Computed values

| Crystal | Space group | System | Theory | Remark | Result |
|---|---|---|---|---|---|
| rhombohedral CaZrBi₂ | #166 | uniaxial strain ε = +1.2% along [11̄00] | r2SCAN | - | volume 30.2 Å³ per atom |
| rhombohedral K₂NaYI₆ | #146 | - | PBEsol | - | elastic constant C13 9.94 GPa; elastic constant C33 14.08 GPa; elastic constant C44 5.57 GPa; Poisson's ratio (Hill average) 0.349; longitudinal speed of sound in a polycrystal 2.239 km/s; transverse speed of sound in a polycrystal 1.078 km/s |
| monoclinic Bi₃SbO₂S₄ | #8 | - | r2SCAN | without LO-TO splitting | top optical phonon 540 cm⁻¹ |
| hexagonal Cu₆ZnGe | #187 | - | SevenNet-0 (machine-learned potential) | - | elastic constant C44 19.54 GPa; Poisson's ratio (Hill average) 0.409; longitudinal speed of sound in a polycrystal 4.128 km/s; transverse speed of sound in a polycrystal 1.619 km/s; elastic Debye temperature 235.3 K |
| WRu4Al3 | I4/mmm | - | r²SCAN+D3(BJ) | - | density of states within about 0.2 eV of the Fermi level 0.292 states/eV per atom |
| orthorhombic CuInSSe | #24 | uniaxial strain ε = -0.75% along [001] | CHGNet 0.3.0 (machine-learned potential) | - | energy relative to the unstrained cell 0.051 meV/atom; uniaxial stress, positive in tension -0.102 GPa |
| tetragonal Mg₂CdZnO₄ | #121 | +1.6% (001) biaxial strain | r²SCAN+D3(BJ) | - | energy relative to the unstrained cell 1.451 meV/atom; mean in-plane stress, positive in tension 1.107 GPa |
| orthorhombic Y₃GaSe₂ | #71 | - | HSE06 | without LO-TO splitting | top optical phonon 210 cm⁻¹ |
| monoclinic Au₂N₂C₂SO | #6 | biaxially strained by +3% in the (001) plane, cell otherwise fixed | HSE06+D3 | without LO-TO splitting | top optical phonon 2320 cm⁻¹ |
| ScAg2Si2 | I4/mmm | - | PET-OMat-S (machine-learned potential) | - | lowest optical phonon at the zone centre (negative if imaginary) 84.65 cm⁻¹ |
| rhombohedral GaIn₄As₃P₂ | #160 | at p = 3 GPa | GFN1-xTB (tight binding) | without LO-TO splitting | top optical phonon 369 cm⁻¹ |
| tetragonal TaNbMo₂ | #123 | - | PBEsol | - | elastic constant C13 152.4 GPa; elastic constant C33 410.8 GPa; elastic constant C44 65.88 GPa; Drude plasma energy (mean over directions) 8.119 eV; Drude plasma energy (in the basal plane) 8.129 eV; Drude plasma energy (along c) 8.100 eV |